Simulation summary

Compound & Case & Method & Result \\
\hline
the gas-phase reaction In(NMe2)(OH)2 → In(NMe2)(OH) + OH & - & PBE0-D3(BJ) & length of the In-O bond to the dissociating ligand before dissociation 1.986 Å; total Mayer-Wiberg bond order to the leaving ligand 0.79; relaxed force constant of the cleaved bond, before cleavage 290 N/m; Bader charge of the leaving ligand in the reactant -0.64 e; electronic dissociation energy to unrelaxed fragments 353 kJ mol⁻¹ \\
gas-phase reaction In(dmamp)3 → In(dmamp)2 + dmamp & dmamp: 1-dimethylamino-2-methyl-2-propoxo & PBE0-D3(BJ) & length of the In-O bond to the dissociating ligand before dissociation 2.049 Å; length of the In-N bond to the dissociating ligand before dissociation 2.551 Å; total Mayer-Wiberg bond order to the leaving ligand 0.85; Bader charge of the leaving ligand in the reactant -0.62 e; electronic dissociation energy to unrelaxed fragments 385 kJ mol⁻¹ \\